Calculated properties

Calculations on single Cl atom on free-standing h-BN (monolayer), four-atom vacancy of one N and its three neighbours, 6 rim atoms → O with r2SCAN+rVV10 (remark: a trap on the path costs more to leave; the atom probably desorbs more easily than it passes) yield a zero-point correction to the barrier to pass through the sheet from where it lands of 0.02 eV.